First-principles data

According to r2SCAN+rVV10, rubidium tetraiodozincate (Rb2ZnI4) [#11] has an elastic constant (C46) of -1.1 GPa. At the r²SCAN level, margarosanite (Ca2PbSi3O9) shows an elastic constant (C44) of 27.1 GPa, an elastic constant (C55) of 33.6 GPa, an elastic constant (C66) of 49.4 GPa, an elastic constant (C14) of -4.6 GPa, an elastic constant (C15) of -7.9 GPa and an elastic constant (C16) of -11.9 GPa. According to r2SCAN+U, IrV3O9 [#15] has an elastic constant (C44) of 22.0 GPa, an elastic constant (C55) of 38.8 GPa, an elastic constant (C66) of 38.0 GPa, an elastic constant (C15) of -4.6 GPa, an elastic constant (C25) of 9.3 GPa and an elastic constant (C35) of 8.4 GPa. According to r2SCAN+U, Cu3Fe4(PO4)6 [#2] has an elastic constant (C11) of 302 GPa, an elastic constant (C12) of 85.3 GPa, an elastic constant (C13) of 68.2 GPa, an elastic constant (C22) of 205 GPa, an elastic constant (C23) of 72.2 GPa and an elastic constant (C33) of 163 GPa.